* W3Ge2Si4 (Cm), +2.25% biaxial strain in the (001) plane, other dimensions held: GGA-PBEsol DOS near EF (about ±0.2 eV) 0.165 states/eV per atom
* Pd3CoSe2Te2 (P3m1), biaxial ε∥ = +1.2%, (0001) plane: MACE-MPA-0 (machine-learned potential) volume 20 Å^3/atom